compound	symmetry	system	theory	remark	substitution energy [eV]
Sn₂YCa	No. 123	Ge-for-Sn substitution, 1/16 substitution	WC	doubtful: it includes the strain energy of another functional's geometry	0.22
GaNi₄Sc	No. 216	Co-for-Ni substitution, 1/16 substitution	SevenNet-l3i5 (machine-learned potential)	-	0.30